Calculated properties

an added sulfur atom in amorphous Ti35Si22N43 (in one cell, at the highest saddle of the easiest endless path, with nearby atoms Ti 2.26, Ti 2.28, Ti 2.33, Ti 2.33, N 2.38, Ti 2.38 Å away) was studied in r2SCAN (remark: a learned potential made the glass; no mode is imaginary here, as the unstable one also moves the host), where its vibrational frequency of S in the fixed host (lowest of three modes) equals 307 cm⁻¹, its vibrational frequency of S in the fixed host (middle of three modes) equals 397 cm⁻¹ and its vibrational frequency of S in the fixed host (highest of three modes) equals 461 cm⁻¹.
Within r2SCAN, an added sulfur atom in amorphous Ti42Si8N50 (single cell, highest saddle point on the lowest-barrier percolation path, Ti neighbors at 2.15, 2.33 and 2.52 Å) (remark: a learned potential made the glass; no mode is imaginary here, as the unstable one also moves the host) is found to have a vibrational frequency of S in the fixed host (lowest of three modes) of 103 cm⁻¹, a vibrational frequency of S in the fixed host (middle of three modes) of 313 cm⁻¹ and a vibrational frequency of S in the fixed host (highest of three modes) of 440 cm⁻¹.